Mg₂Co₃Ni₃C₂ (magnesium cobalt nickel carbide) [No. 115] by DFT-LDA -> mean atomic volume 10 A^3/atom
Cu₂CdSnO₄ (copper cadmium tin oxide) [No. 12], +1.5% isotropic strain within the (001) plane by HSEsol -> calculated direct band gap 1.611 eV
Rb₃FeSn₂O₇ (rubidium iron tin oxide) [No. 15] by PBE+U -> magnetic moment 0.4 μB per atom
GeNb₃Ni₃Si₂Sn [No. 6] by PET-OMat-S (machine-learned potential) -> enthalpy of formation -0.3 eV per atom
Cs₂HgS (cesium mercury sulfide) [No. 225] by PBE+SOC -> calculated electronic band gap 1.7 eV
CGe₇ [No. 215] by GGA-PBEsol -> lowest zone-center optical phonon frequency (negative if imaginary) 90.99 cm⁻¹
Sb₂Se₃ [No. 12] by HSE (remark: doubtful: the step to a band edge, which was taken from another method's bands, may not hold here) -> calculated direct band gap 0.536 eV [lab value: Sb2Se3 (orthorhombic, Pnma): smallest direct gap 1.17 eV (298 K)]
CNTi₂ [No. 123], under an applied pressure of 4 GPa by GGA-PBEsol -> unit-cell parameter a 2.989 Å, c lattice constant 4.232 Å, density ρ 5.348 g/cm3, average nearest-neighbour interatomic distance 2.113 Å, d_min(N–first shell) 2.113 Å, distance from N to its farthest first-shell neighbor 2.116 Å